Calculated properties

r²SCAN+D3(BJ)-ATM run on MoNbS4 (space group P-6m2), +2.4% biaxial strain in the (0001) plane finished: calculated energy band gap = 0.0 eV
HSE06@PBE run on GaSbO4 (gallium antimonate) (space group No. 152) finished: calculated energy band gap = 3.8 eV
HSE06@PBE run on PbHfO2F2 (space group No. 160) finished: calculated energy band gap = 4.6 eV
DFT (LDA) run on TaNbS5 (space group P2/m) finished: calculated energy band gap = 0.4 eV